Simulation summary

Formula	Symmetry	System	Functional	Result
TaNbN2	Imm2	-	PET-MAD-S 1.6+D3(BJ) (machine-learned potential)	formation energy -1.40 eV/atom
BiAs₃Se₂Te₄	R3m	-	rev-vdW-DF2	formation energy -0.09 eV/atom
GaIn₂PSb₂	Imm2	-	GGA-PBE	formation energy -0.13 eV/atom
AlGaIn₂O₆	P6̄m2	ε_biax = +1% in the (0001) plane, all other strains zero	PBE0@PBE	computed smallest direct gap 4.006 eV